First-principles data

crystal & symmetry & case & method & ∠(C–O–C) [deg] \\
\hline
C & Fd-3m & O on C's site next to O on C's site, charge +1, Cs symmetry, atom: the defect's O with the shorter distance to its nearest C, with 2 C as neighbours & r2SCAN & 125 \\